Computed values

vdW-DF-cx gives the (010) beta-SrHN surface (5.8 Å thick layer) a VBM depth below vacuum of 2.86 eV. HSE predicts that the (010) BaS3 surface (Aea2, #41) (8.6 Å thick layer) has a VBM depth below vacuum of 5.42 eV. HISS gives the (100) AgZnVO4 surface (I-4, #82) (10.1 Å thick layer) a VBM depth below vacuum of 8.56 eV. HSE gives the (001) Ba2PN3 surface (P-1, #2) (6.3 Å thick layer) a VBM depth below vacuum of 1.65 eV. GGA-PBEsol predicts that a sheet of W2Mo3Se10 has a VBM depth below vacuum of 5.27 eV. HSE gives a (001)-oriented film of Ni4ZnO5 (around 7 Å thick, {110} surface in the parent cubic setting, substitutional Mn on the outermost Ni sites) a VBM depth below vacuum of 4.50 eV. optB88-vdW gives the (11-20) NaLiZnTe2 surface (P3m1, #156) (11.0 Å thick layer) a VBM depth below vacuum of 5.10 eV. rVV10 gives a nanosheet of Bi2Sb2S3Te3 (Pm, #6) (1-layer slab) a VBM depth below vacuum of 5.50 eV. rSCAN gives the (11-20) KLiPdCl6 surface (P312, #149) (9.4 Å thick layer) a VBM depth below vacuum of 7.55 eV. HSE12s gives a sheet of YFBr2 (P63/mmc) (3 layers) a VBM depth below vacuum of 8.50 eV. HSE gives the (100) In2BSb3 surface (I-4m2, #119) (4.2 Å thick layer) a VBM depth below vacuum of 4.54 eV. r2SCAN+rVV10 gives the (101) surface of FrCdP (P4/nmm) (8.0 Å film) a VBM depth below vacuum of 3.54 eV. DFT-LDA predicts that the (100) MgPb4Se5 surface (C2/m, #12) (18.3 Å thick layer) has a VBM depth below vacuum of 4.64 eV. r²SCAN gives the (11-20) FrLuS2 surface (R-3m, #166) (6.0 Å thick layer) a VBM depth below vacuum of 3.93 eV. HSE gives the (010) Cs2AgCl7 surface (I4/mmm, #139) (15.1 Å thick layer) a VBM depth below vacuum of 7.61 eV. GAM predicts that the (001) GaAlP2 surface (P21/m, #11) (19.3 Å thick layer) has a VBM depth below vacuum of 4.84 eV. r2SCAN+D4 predicts that the (10-10) surface of Sr2CdO3 (P-3m1) (12.3 Å film) has a VBM depth below vacuum of 3.97 eV. r2SCAN+rVV10 predicts that the (010) BeGeN2 surface (Pna21, #33) (5.9 Å thick layer) has a VBM depth below vacuum of 6.29 eV. HSE predicts that the (010) surface of SrYCuSe3 (P21/m) (8.1 Å film) has a VBM depth below vacuum of 5.49 eV. vdW-DF-C09 predicts that the (100) surface of SrZnAsF (P4/nmm) (8.1 Å film) has a VBM depth below vacuum of 3.51 eV. HSE predicts that a (001) film of CaMgF4 (about 8 Å thick (on the ordered crystal's own axes), with Cl for the outermost F) has a VBM depth below vacuum of 8.32 eV. optB88-vdW gives the (11-20) surface of LiAgC2 (P-6m2) (7.5 Å film) a VBM depth below vacuum of 6.94 eV. HSE12s predicts that the (110) Li2CaI4 surface (C2/m, #12) (13.0 Å thick layer) has a VBM depth below vacuum of 7.22 eV. DFT-LDA gives the (110) HgZnTe2 surface (I-42d, #122) (11.1 Å thick layer) a VBM depth below vacuum of 5.17 eV. rev-vdW-DF2 predicts that a sheet of TeS2 (C2) (4 layers) has a VBM depth below vacuum of 5.48 eV. HSE gives the (100) surface of BeCN2 (I-4m2) (11.8 Å film) a VBM depth below vacuum of 6.86 eV. HSE predicts that the (110) Cs5H4Br surface (C2/m, #12) (13.0 Å thick layer) has a VBM depth below vacuum of 3.57 eV. HISS gives the (100) Ba2ThS6 surface (P42/nmc, #137) (10.9 Å thick layer) a VBM depth below vacuum of 5.25 eV. GGA-PBEsol gives the (10-11) surface of Ba2SeH2 (P-3m1) (10.4 Å film) a VBM depth below vacuum of 2.85 eV. GGA-PBEsol gives the (010) TmSeO3Cl surface (Pnma, #62) (10.3 Å thick layer) a VBM depth below vacuum of 6.82 eV. HSE predicts that the (11-20) NaLi4NBr2 surface (R-3m, #166) (5.7 Å thick layer) has a VBM depth below vacuum of 4.00 eV. mTASK predicts that the (110) surface of In3As2Sb (Cmc21) (13.0 Å film) has a VBM depth below vacuum of 4.93 eV.